## orthorhombic O5 Pb1 Pd2 Ti1 in Cmmm, #65
r²SCAN results
formation energy from the elements: -1.59 eV/atom

## rutile-type ZrO2
r²SCAN results
formation energy from the elements: -3.68 eV/atom
experimental value: ZrO2 (phase not stated): formation enthalpy -1100.6 kJ/mol (298 K)

## tetragonal Cu5 F1 Te2 in P4/mmm, #123
r²SCAN+rVV10 results
formation energy from the elements: -0.25 eV/atom

## Ba2SiSb6 in C2/c
r²SCAN results
formation energy from the elements: -0.44 eV/atom

## monoclinic O3 Zn1 Zr1 in Pc, #7
r²SCAN results
formation energy from the elements: -2.87 eV/atom

## Mn2ReO6 in P-31m
r²SCAN results
formation energy from the elements: -1.88 eV/atom

## triclinic La1 Nb1 S6 Sc2 in P-1, #2
r²SCAN+rVV10 results
formation energy from the elements: -1.97 eV/atom

## orthorhombic Ba1 Ge1 Li2 in Pmmn, #59
r²SCAN results
formation energy from the elements: -0.48 eV/atom